DFT results

compound	symmetry	system	functional	remark	ΔH_f [eV/atom]	experiment
ordered Sc0.25Ga0.25Al0.25In0.25N	Pm	-	DFT-LDA	doubtful: it includes the strain energy of another functional's geometry	-1.05	-
Ag1 Au2 Bi2 Fr1 K2	C2/m	-	DFT (PBEsol)	-	-0.30	-
Al2 Cu2 Ni1	Cm	-	r2SCAN meta-GGA	-	-0.33	-
Co6 Hf1 Si6 Zr2	Fmmm	-	HSE06 hybrid DFT	doubtful: it includes the strain energy of another functional's geometry	-0.66	-
ordered CuAlSe0.5Te1.5	Cm	-	BLYP+D3	doubtful: it includes the strain energy of another functional's geometry	-0.44	-
Hf1 S6 Sn1 Ti1	Cm	free-standing 2D crystal, number of layers: 1	r2SCAN meta-GGA	doubtful: it includes the strain energy of another functional's geometry	-1.22	-
PdNb2S6	C2/m	-	r2SCAN+D3(BJ)	-	-1.04	-
alpha-PbO2-type SnO2	-	-	DFT (PBEsol)	-	-1.76	SnO2 (tetragonal, P42/mnm): formation enthalpy = -580.7 kJ/mol (298 K)
Co2 Fe1 Ni2 Pd2 Pt3	I4mm	-	r2SCAN meta-GGA	doubtful: it includes the strain energy of another functional's geometry	-0.09	-
TaW4S8Se2	Cm	-	SevenNet-0 (machine-learned potential)	doubtful: it includes the strain energy of another functional's geometry	-0.84	-
Ga1 In2 Mg6	Immm	-	DFT (PBEsol)	-	-0.10	-
Nb3Pd2	I4/mmm	-	MS-B86bl	doubtful: it includes the strain energy of another functional's geometry	-0.29	-
Ag1 Bi1 Sr2	Fm-3m	-	optB86b-vdW	doubtful: it includes the strain energy of another functional's geometry	-0.68	-
V2MnBr6	C2/m	sheet, 1 layer	r2SCAN meta-GGA	not the ground state; doubtful: it includes the strain energy of another functional's geometry	-1.39	-
KAgF3	Pm-3m	-	SevenNet-l3i5 (machine-learned potential)	-	-1.91	-
Cu1 Ga1 Mn1	P-6m2	-	HSE06 hybrid DFT	doubtful: it includes the strain energy of another functional's geometry	-0.07	-
Li2 O3 Pt1	C2/m	-	HSE06 hybrid DFT	doubtful: it includes the strain energy of another functional's geometry	-1.38	-
Ba2CuO3	Immm	-	MS-PBEl	doubtful: it includes the strain energy of another functional's geometry	-1.95	-
Br1 I1 S2 Zr1	P-1	-	r2SCAN+D3(BJ)	-	-1.42	-
N2 Te1 U2	I4/mmm	-	DFT (PBEsol)	-	-1.31	-
Al1 C2 K1 O6	R-3	-	DFT-LDA	doubtful: it includes the strain energy of another functional's geometry	-2.21	-
In2Sb2Se3Te3	P1	-	PBEsol+D3(BJ)	doubtful: it includes the strain energy of another functional's geometry	-0.21	-
NbSn2	I4/mcm	-	r2SCAN meta-GGA	-	-0.07	-
Ag1 F8 Li1 U1	I-4m2	-	r2SCAN meta-GGA	-	-2.96	-
ordered Mg0.25Zn0.5Hg0.25Se0.5Te0.5	Pm	-	DFT (PBEsol)	-	-0.52	-
ordered Ga0.75Al0.25P0.75As0.25	Pm	-	rMS-RPBEl	-	-0.44	-
ordered Zn0.4Hg0.6Se0.4Te0.6	Cm	-	optB88-vdW	doubtful: it includes the strain energy of another functional's geometry	-0.30	-
C3 Ge5	I-42m	-	DFT (PBEsol)	-	0.52	-
F2 K1 O2 P1	Pnma	-	SevenNet-0 (machine-learned potential)	-	-2.52	-
Co2 Cu6 Ni1 Pt7	P1	-	MACE-MPA-0 (machine-learned potential)	-	-0.05	-
SrRuO3	R-3m	-	SevenNet-0 (machine-learned potential)	-	-1.77	-
Mg2 Nb2 O7	C2/m	-	r2SCAN+rVV10	-	-2.96	-